Calculated properties

RbNbO3 [R-3c] by HSE06 => calculated Eg (direct) 5.52 eV
MnVF₇ [C2/m] by r2SCAN+U => calculated Eg (direct) 1.07 eV
chalcopyrite CuGaSe2 [I-42d] by HSE06 => calculated Eg (direct) 1.41 eV, calculated Eg (with SOC) 1.34 eV; vs observed: band gap 1.63 eV (chalcopyrite, 298 K, one of two listed values), band gap 1.67 eV (chalcopyrite, direct)
Sr₄GeTe₂ [I4̄2d] by HSE06 => calculated Eg (direct) 1.61 eV
MgMn₂MoO₆ [Pna2₁] by r2SCAN+U => calculated Eg (direct) 0.77 eV
Ag₃CuF₆ [P2₁/c] by HSE06 => calculated Eg (direct) 2.20 eV, calculated density 5.88 g/cc
ZnMn₃Te₄ [I4̄2m] by HSE06 => calculated Eg (direct) 2.79 eV
MgBe8C3N2 [P-3m1] by HSE06 => calculated Eg (direct) 4.68 eV
HfW₄O₁₂ [P1̄] by HSE06 => calculated Eg (direct) 0.69 eV, calculated density 8.85 g/cc, E_hull (compound itself excluded from the hull) 133 meV atom⁻¹
Bi2SnO6 [P-1] by HSE06 => calculated Eg (direct) 2.09 eV
RbLiCl2 [P41212] by PBE0 => calculated Eg (direct) 7.02 eV, calculated density 2.36 g/cc, E_hull (compound itself excluded from the hull) 32 meV atom⁻¹
Ti₂SiN₄ [Fd3̄m] by HSE06 => calculated Eg (direct) 0.22 eV